monoclinic HfO2 (P21/c), Hg on Hf's site, charge -3, spin 1/2, about C1 symmetry, nucleus: Hf with 7 O at 2.06 to 2.21 Å, 3.89 Å from the atom with the most spin by PBEsol on HSE06 geometries (remark: this charge is never the stable one) → atomic spin population (Voronoi partitioning) 0.013 electrons